Calculations on Ca3PIBr2 [P4/mmm] (constrained to the Ca3AsIBr2 lattice) with DFT-r2SCAN yield a lowest optical phonon at the zone centre (negative if imaginary) of 17.13 cm⁻¹, a mean electronic relative permittivity of 4.642 and a long-wavelength refractive index (mean over directions) of 2.155.
With DFT-HSE06, we obtain for TiRhCu [C2/c] a formation energy of -0.6 eV per atom.